formula	symmetry	theory	result
trigonal LaMgCu2Si2	P-3m1	r2SCAN	CIELAB lightness L* 73; CIELAB a* 1; CIE b* -2; C* 2
CaGdO(BO3)	Pnma	r2SCAN	minimum B–O interatomic distance 1.38 angstrom; minimum Ca–O interatomic distance 2.22 angstrom; minimum Gd–O interatomic distance 2.23 angstrom